Computed values

CaCo3V4O12 [P1] was studied in r2SCAN+U, where its E above hull equals 57 meV atom⁻¹ and its density equals 5.11 g/cm^3.
monoclinic barium niobium fluoride (BaNbF6) [C2/m] was studied in r2SCAN and HSE06 (remark: has imaginary modes), where its clamped-ion dielectric permittivity ε(∞) equals 2.37, its optical index n equals 1.54, its birefringence equals 0.035, its reflectance in the transparent region below the gap equals 0.045, its electronic dipole polarizability equals 9.11 Å³ per formula unit and its maximum polar-mode LO frequency ω_LO equals 633 cm^-1.
Within PBEsol+U, La2CoIrO6 [P21/c] (remark: without LO-TO splitting) is found to have a top zone-centre optical mode of 644 cm^-1.
Within r2SCAN meta-GGA, MgZn3O4 [Pmn21] is found to have a refractive index for polarisation parallel to the a-axis of 1.939, a refractive index n_b (E ∥ b) of 1.936 and a refractive index for light polarized along the c axis of 1.955.
Within HSE06+SOC, electrons as charge carriers in triclinic ZnIn2Te2S2 [P1] is found to have a maximum power factor divided by relaxation time at 300 K of 3.6 ×10¹⁰ W/(m K² s), a maximum power factor divided by relaxation time at 600 K of 13 ×10¹⁰ W/(m K² s) and a maximum power factor divided by relaxation time at 900 K of 27 ×10¹⁰ W/(m K² s).
Electrons as charge carriers in hexagonal Rb2GeSi3O9 [P63/m] was studied in r2SCAN+SOC, where its thermopower at 300 K for a doping level of 1e+18 cm⁻³ equals -392 uV/K, its thermopower at 300 K for a doping level of 1e+19 cm⁻³ equals -202 uV/K and its thermopower at 300 K for a doping level of 1e+20 cm⁻³ equals -60 uV/K.
Within r2SCAN meta-GGA, monoclinic Ge(SeO3)2 [P21/c] (at 300 K) is found to have a phonon frequency at 50% of cumulative κ_lat (grain size 100 nm) of 73 cm^-1 and a phonon frequency at 90% of cumulative κ_lat (grain size 100 nm) of 184 cm^-1.
Within r2SCAN+rVV10, tetragonal bismuth(III) oxychloride (at 600 K) is found to have a median group velocity of heat-carrying phonons along the direction of lowest thermal conductivity of 1.4 km/s and a κ-weighted median phonon lifetime for transport along the least conductive direction of 12 ps.